compound & space group & case & method & result \\
\hline
C6I2N4Te2 & P21/c & at 6 GPa & TASK & average DOS within approximately ±0.4 eV of the Fermi level 0.161 states/eV per atom \\
Be5Fe & F-43m, #216 & NM calculation & mTASK & average DOS within approximately ±0.4 eV of the Fermi level 0.603 states/eV per atom \\
MgCu2ZnO4 & C2, #5 & - & r2SCAN-L & average DOS within approximately ±0.4 eV of the Fermi level 0.246 states/eV per atom; spin polarization ratio near the Fermi energy -2.20 %; maximum local spin moment 0.610 μB \\
IrNi3Ag6Al2 & P3m1, #156 & - & DFT-r2SCAN & average DOS within approximately ±0.4 eV of the Fermi level 0.562 states/eV per atom \\
SrCa3Ru2Ga2 & Cm, #8 & - & DFT-r2SCAN & average DOS within approximately ±0.4 eV of the Fermi level 0.636 states/eV per atom \\
TiRuSi & Pnma, #62 & (001)-plane biaxial strain: -4.5%, cell clamped out of plane & r2SCAN+SOC & average DOS within approximately ±0.4 eV of the Fermi level 0.449 states/eV per atom \\
Y5Ti3N8 & R-3m & on the lattice of Y5Zr3N8 & DFT-HSE06 & average DOS within approximately ±0.4 eV of the Fermi level 0.248 states/eV per atom \\
Sn5S6Te4 & P3m1 & - & vdW-DF-C09 & average DOS within approximately ±0.4 eV of the Fermi level 0.302 states/eV per atom \\
In3S4 & Fd-3m, #227 & - & LDA (VWN) & average DOS within approximately ±0.4 eV of the Fermi level 0.331 states/eV per atom \\
NiTi & P-3 & -1% biaxial strain in the (0001) plane & DFT-HSE06 & average DOS within approximately ±0.4 eV of the Fermi level 0.678 states/eV per atom \\
Hf4GaO8 & F-43m & -1.5% biaxial strain in the (001) plane, other dimensions held & r2SCAN+SOC & average DOS within approximately ±0.4 eV of the Fermi level 0.219 states/eV per atom; strain energy Es 5.423 meV atom⁻¹; average in-plane normal stress (+ tensile, − compressive) -3.953 GPa \\
Hf5Ga3 & P6_3/mcm, #193 & - & DFT-PBEsol & average DOS within approximately ±0.4 eV of the Fermi level 0.746 states/eV per atom \\
beta-tin Si & I41/amd & - & GFN1-xTB (tight binding) & average DOS within approximately ±0.4 eV of the Fermi level 0.527 states/eV per atom; ΔE relative to P6/mmm -38.19 meV atom⁻¹ \\
Ca2MnRh3 & R-3m, #166 & - & N12 & average DOS within approximately ±0.4 eV of the Fermi level 0.840 states/eV per atom; maximum local spin moment 3.021 μB \\
BiSb3Te6 & C2/c, #15 & - & DFT-PBEsol & average DOS within approximately ±0.4 eV of the Fermi level 0.594 states/eV per atom \\
Nb8Mo6FeNi & Fmmm, #69 & - & DFT-r2SCAN & average DOS within approximately ±0.4 eV of the Fermi level 0.741 states/eV per atom \\